Computed values

HISS run on Ni3AgIn2 (P-6m2) finished: DOS within ~0.4 eV of EF = 0.388 states/eV per atom
r²SCAN run on NbMoGe4(110) surface (C2/m), 9.3 Å thick layer finished: work function = 4.85 eV